Q: What does r2SCAN+rVV10 give for Os on Mo's site in free-standing monolayer 2H-MoTe2 (remark: a lower bound, as the guest's own compounds aren't counted; not checked against measurements)?
A: The formation energy of the neutral defect (Mo-rich, Os from hcp Os) is 1.93 eV and the formation energy of the neutral defect (Te-rich, Os from hcp Os) is 1.26 eV.

Q: What does HSE06 hybrid DFT give for an adatom of W on free-standing monolayer 2H-MoSe2 (remark: the same atoms are lower as another defect; such sites, shapes and spins missed their lab check)?
A: The Bader net charge on tungsten in charge state -1 is 0.79 e.

Q: What does RPBE//rev-vdW-DF2 give for amidine formation on Ir(111) via Me-amd(ad) + H2O2(ad) → HMe-amd(ad) + OOH(ad) (HMe-amd: N,N'-dimethylacetamidine, Me-amd: N,N'-dimethylacetamidinate) (remark: the top lies below the separated reactants or products)?
A: The activation barrier with respect to the separately adsorbed reactants is 0.27 eV.

Task: estimate the LAK on r2SCAN geometries result for a Ga atom (bonded to 5 O; 3.46 Å from the defect) at an O vacancy holding one H (charge +1; as H on metal; the missing O was bonded to 1 In and 3 Ga; nearest metals Ga at 2.1 Å, Ga at 2.1 Å, In at 2.2 Å, Ga at 2.4 Å and Ga at 3.2 Å) in amorphous In-Ga oxide (In:Ga = 1:2) (remark: such values missed their lab check; a learned potential made the glass).
Answer: ⁷¹Ga quadrupolar coupling constant C_Q -20.0 MHz

Q: What does PBE0-D3(BJ)//ωB97X-D3(BJ) give for gaseous IrO4 (name: iridium tetroxide) (remark: not checked against measurements; the double hybrid and the other functionals disagree)?
A: The vertical ionisation energy (VIE) is 10.39 eV.

Q: What does B2GP-PLYP-D3(BJ)//ωB97X-D3(BJ) give for gaseous SiF2Cl2 (name: dichlorodifluorosilane) (remark: not checked against measurements)?
A: The first VDE of the corresponding monoanion is 2.78 eV.

Q: What does r2SCAN+rVV10 give for single Ir atom on suspended pristine single-layer 1H-WSe2, 4% biaxial tension applied (as adsorbed, periodic sheet model with 81 atoms)?
A: The HOMO level, with the atom-side vacuum level as zero is -5.06 eV and the absolute LUMO level on the vacuum scale, atom side is -4.63 eV.

Task: estimate the LDA on rescaled PBEsol geometries result for the crystal surface cut parallel to the (3 2 -1) plane of WSi2 (C11b structure, unreconstructed, vicinal to (110), third lowest-energy edge termination in PBEsol at midway chemical potentials, whose least coordinated atom is W with 5 neighbours, with 1 fewer Si atom per period than the crystal and its terraces would have) (remark: not checked against measurements).
Answer: vacuum work function 4.31 eV

Q: What does r2SCAN + Boltzmann transport with electron-phonon scattering give for LiMg2Ga (Fm-3m) (remark: this method missed its lab check on Hall coefficients for a constant mean free path)?
A: The ordinary low-field Hall coefficient R_H at 295 K (negative for electrons) is 7.99 ×10⁻¹⁰ m³/C and the phonon-limited μ_H(295 K) is 31 cm² V⁻¹ s⁻¹.

Q: What does r2SCAN meta-GGA give for the (20-21)[1-210] symmetric tilt grain boundary in hcp Zr (remark: not checked against measurements; r2SCAN puts another bulk phase lower)?
A: The separation work with plain, relaxed crystal surfaces as the final state is 3.12 J/m².

Task: estimate the r2SCAN with semicore states result for a Ga atom (bonded to 4 O at 1.83 to 1.86 Å) in amorphous 1:3:2 indium-gallium-zinc oxide (sample 5, generated by quenching, no defect introduced) (remark: such values missed their lab check; a learned potential made the glass).
Answer: ⁷¹Ga quadrupolar coupling constant C_Q -11.8 MHz

Q: What does r2SCAN meta-GGA give for an O atom (bonded to 1 In, 1 Ga and 2 Zn at 1.92 to 2.17 Å) in amorphous InGaZnO4 (cooled at 3 K/ps) (defect-free, quenched sample 1) (remark: such values missed their lab check; a learned potential made the glass)?
A: The nuclear quadrupole coupling constant C_Q of ¹⁷O is 1.82 MHz and the electric-field-gradient (EFG) asymmetry η is 0.58.

Q: What does r2SCAN+rVV10 give for a chlorine-for-tellurium substitution in alpha-GeTe (R3m)?
A: The Bader charge on Cl for defect charge state q = +1 is -0.62 e.

Q: What does rev-vdW-DF2 give for Ru(OH)_ads → Ru_ads + OH_ads on ruthenium (0001) (remark: this method puts whole depositions too far uphill)?
A: The ΔE_rxn (species adsorbed separately) is 0.32 eV.

Q: What does ωB97M-V//ωB97X-D3(BJ) give for e + CdS → Cd+ + S- + e (ion-pair production, gas phase) (remark: not checked against measurements)?
A: The thermochemical threshold at 0 K is 7.72 eV.

Q: What does ωB97M-V//r2SCAN+rVV10 give for F2 on the chlorinated monoclinic HfO2(-111) slab, terminal Cl at 2.3 nm⁻² and bridging Cl at 6.9 nm⁻² (coverage 0.76 per nm², reacted: split into 2 × F (on Hf), 1 F-F bond opened) (remark: not checked against measurements; other products may be lower)?
A: The reactive chemisorption energy, gas-phase reference (negative = exothermic) is -4.88 eV.